Simulation summary

- cyclo[C(CHCH₃)CHCHCHCHCH]_ads → cyclo[C(CHCH₂)CHCHCHCHCH]_ads + H_ads at the molybdenum (111) surface: optB88-vdW//rev-vdW-DF2 (remark: the same calculation in rev-vdW-DF2 missed its lab check) forward barrier Ea,fwd, referenced to the adsorbed reactant 0.47 eV
- a-In₂O₃, O atom (of a hydroxyl; neighbours In at 2.14 Å (which has 5 O), In at 2.25 Å (6 O); H at 0.989 Å; 0.99 Å from the defect) at interstitial H (charge +1; as a hydroxyl; nearest metals In at 2.7 Å, In at 2.7 Å, In at 2.8 Å, In at 3.1 Å and In at 3.3 Å): r2SCAN meta-GGA (remark: not checked against measurements; a learned potential made the glass; includes a lasting rearrangement of the glass; without the cell's charged background, about 0.2 eV higher per unit of positive charge; with the core hole its sign may differ) initial-state ΔBE(O 1s) vs. the O mean in the defect-free film 0.55 eV, O 1s binding energy shift in the initial-state approximation, relative to the same atom without the defect 0.71 eV
- neutral aqueous hydrolysis of GeH₃–SiH₃ (a cluster mimicking SiGe) at the Ge–Si bond, direct mechanism in pure water, no adduct, 3 extra explicit H2O: LC-ωPBE-D3(BJ)/SMD//B3LYP-D4 (remark: this method missed its lab check; ωB97M-V's barriers for Ge and SiGe are far above those from measured etch rates) Gibbs free energy barrier at 25 °C (largest rise from the reactants or any preceding minimum) 207.3 kJ/mol, log10 of the per-bond transition state theory rate in s⁻¹ at 25 °C in pure H2O -23.5
- gaseous ZnEt(OtBu), name: (tert-butoxo)(ethyl)zinc: binary-encounter-Bethe (BEB) theory on Hartree-Fock orbitals with an ωB97M-V threshold (remark: not checked against measurements) maximum total electron-impact ionization cross section 20.1 Å², electron energy at the ionization cross section maximum 80 eV
- silanol-terminated SiO₂ (α-cristobalite, (101) face) with 4.9 single ≡Si–OH sites per nm², Cl atom (in Cl3H3MoN2; bonded to Mo; one of 2 alike) of the adsorbed product of the step O-MoCl4* + N2H4 → O-MoCl3(NHNH2)* + HCl (earlier: MoCl5 binds at O-H and loses Cl as HCl), surface coverage 0.61 nm⁻²: r2SCAN ΔSCF on r2SCAN+rVV10 geometries (remark: its lab check passed, but had no case like this; the product may have lower forms) binding energy Eb of the chlorine 2p3/2 level with respect to the vacuum level of the surface without adsorbates (calibrated to one measured line) 204.99 eV
- a-InGaZnO₄, In atom (bonded to 6 O at 2.08 to 2.58 Å), sample 3, generated by quenching, no defect introduced: LAK on r2SCAN geometries (remark: such values missed their lab check, which had only other elements; a learned potential made the glass) C_Q (e²qQ/h) of ¹¹⁵In 396 MHz
- Li₄Ba₃Bi₄ in Immm, #71, r²SCAN geometry, a < b < c setting: HSE06 + Boltzmann transport with a constant mean free path (remark: not checked against measurements; without dispersion, so weakly bound layers or chains may lie too far apart; its Fermi surface is small, so slight doping could change this greatly) transverse orbital magnetoresistance Δρ/ρ at Bλ = 100 T nm (averaged over three axes) 3.1 %, transverse orbital magnetoresistance Δρ/ρ at Bλ = 1000 T nm (averaged over three axes) 120 %, three-axis-averaged longitudinal orbital magnetoresistance at Bλ = 100 T·nm 0.33 %, three-axis-averaged longitudinal orbital magnetoresistance at Bλ = 1000 T·nm 3.5 %
- monoclinic TaNi₃, r²SCAN geometry, a < b < c setting: GGA-PBEsol ⟨vF⟩ 3.07 ×10⁵ m/s
- first intermediate in the aqueous cleavage of the Si-O bond of SiF3-OSiH3 (a cluster model of SiO2) by water, 3 further explicit waters, in pure water, associative path; at this point: adduct: B3LYP-D4/C-PCM Si(central)–O(leaving) bond length 1.646 Å
- C2H5 adsorbed on Ir(211): optB88-vdW//rev-vdW-DF2 (remark: the same calculation in rev-vdW-DF2 missed its lab check) formation energy with CH₄(g) and H₂(g) as reference states 0.33 eV
- 4H-SiC in P63mc, P on Si's site next to a vacancy of Si, 4H polytype, charge 0, spin 3/2, on the hexagonal site of Si and the quasi-cubic site of Si, about Cs symmetry, nucleus: Si with 4 C at 1.84 to 1.91 Å, 1.84 Å from the atom with the most spin, mean of 2 alike: PBEsol on HSE06 geometries N↑ − N↓ in the atom's Voronoi cell 0.015 electrons
- Pd_6 on hydroxylated α-Al₂O₃(0001) (15.3 bridging OH nm⁻²), lowest-lying isomer found, unreacted with the support: rev-vdW-DF2 (remark: the same calculation in r2SCAN+rVV10 missed its lab check; may include a change of the surface itself; a cluster changed between flat and heaped in this method; the flat form may be barely stable, or a saddle; the flat form isn't level) binding energy per atom relative to isolated adatoms (positive = bound) 1.10 eV, E_detach (one atom to an isolated adatom) 1.52 eV, E_form per atom (vs. bulk metal) 1.70 eV, binding energy per atom relative to free atoms (positive = bound) 2.32 eV, energy cost of dividing into two surface-bound clusters with 4 and 2 atoms 2.71 eV, energy cost of dividing into two surface-bound clusters with 3 and 3 atoms 3.07 eV
- SiCl₂I₂(ads) → SiClI₂(ads) + Cl(ads) on C54-TiSi₂(131) (Si/Ti termination, a < b < c): optB88-vdW//rev-vdW-DF2 (remark: not checked against measurements; an adsorbate has partly split) ΔE_rxn (species adsorbed separately) -1.40 eV
- (0001) surface of β-Si₃N₄ bearing 6.0 NH₂ and 6.0 NH per square nanometer, band of the wag of NH2 bonded to two Si (mixed with the twist of NH2 bonded to two Si; one mode per cell) at the reacting site after the step N-H* + MoCl5 → N-MoCl4* + HCl, 1.5 nm² per periodic cell: GGA-PBEsol (remark: such values missed their lab check in r2SCAN+rVV10; the product may have lower forms) harmonic frequency 1257 cm-1
- O vacancy occupied by two H in amorphous In-Zn oxide with In:Zn = 1:2, Fermi energy set to the CBM, with respect to ½O₂ and ½H₂: HSE06 hybrid DFT (remark: a learned potential made the glass; not checked against measurements) σ(E_f) over sites, q = +2 0.29 eV, σ(E_f) over sites, q = 0 0.57 eV
- the gas-phase dissociative ionization e⁻ + Nb(NMe2) → Nb + NMe2⁺ + 2 e⁻: ωB97M-V//ωB97X-D3(BJ) (remark: not checked against measurements; a ground state's spin is unsure; the ion is taken intact, though it has a lower isomer) minimum energy thermochemically required for the reaction at 0 K 12.17 eV